PBE gives the (010) AuAlAsBr surface in Cc (thickness t = 9.1 Å) an electron affinity (EA) of 3.59 eV. LDA predicts that the (010) surface of Sb4Se3Te3 in C2/m (8.3 Å film) has an electron affinity (EA) of 4.08 eV. HSE06@PBE gives a sheet of GaS in R-3m (2 layers) an electron affinity (EA) of 3.59 eV. WC gives the (112̄0) ordered GaAs₀.₈Sb₀.₂ surface in R3m (thickness t = 6.1 Å) an electron affinity (EA) of 4.72 eV. Experimentally, InP (F-43m) has an electron affinity of 4.4 eV (approximate value). PBE+D3 gives the (10-10) surface of wurtzite InP in P63mc (10.8 Å film) an electron affinity (EA) of 4.18 eV. optB88-vdW gives an atomically thin sheet of ordered W₀.₅Mo₀.₅Se₂ in Pmmn (1-layer-thick film) an electron affinity (EA) of 4.00 eV. In experiments on GaN (P63mc), the electron affinity is 4.1 eV. PBEsol gives the (110) cubic GaN surface (thickness t = 8.0 Å) an electron affinity (EA) of 4.27 eV. r2SCAN+rVV10 gives the (112̄0) ordered Ga₀.₂₅Al₀.₇₅As₀.₂₅Sb₀.₇₅ surface in R3m (thickness t = 6.5 Å) an electron affinity (EA) of 4.87 eV. optB88-vdW gives the (110) chalcopyrite-type ZnSnSb₂ surface (thickness t = 8.9 Å) an electron affinity (EA) of 4.45 eV. PBE predicts that an atomically thin sheet of WSSe (with -1% equibiaxial strain applied in the sheet plane) (remark: doubtful) has an electron affinity (EA) of 3.25 eV. LDA gives the (110) Cs₂SiF₆ surface in Fm3̄m (thickness t = 9.4 Å) an electron affinity (EA) of 1.64 eV. PBEsol gives the (112̄0) ordered Si₀.₅Ge₀.₂₅Sn₀.₂₅ surface in R3m (H-terminated 6.1 Å slab) an electron affinity (EA) of 3.29 eV.